Task: estimate the rev-vdW-DF2 result for the band of the Ge-Si stretch of SiH2 bonded to C and Ge (one mode per cell) at the reacting site after the step SiH3CH3(g) → SiH2CH3* + H* (at two bonded surface atoms (bare Ge and bare Ge)) on (110)-oriented germanium with hydrogen surface termination outside the reaction site (1.4 nm² surface cell) (remark: the product may have lower forms).
Answer: mean length of the bonds involved in the stretch 2.412 Å

Q: What does rev-vdW-DF2 give for the band of the N-C stretch of CH2 bonded to C and N (mixed with the N-C stretch of CH3 bonded to N; skeletal bend at Si bonded to N and three Si; one mode per cell) at the reacting site after the step Si-H* + Hf(NEtMe)4 → Si-NEtMe* + HfH(NEtMe)3 on Si(100)-(2×1)-H phase with all dimers doubly occupied as H–Si–Si–H (1.2 nm² surface cell) (remark: the product may have lower forms)?
A: The mean length of the bonds involved in the stretch is 1.464 Å.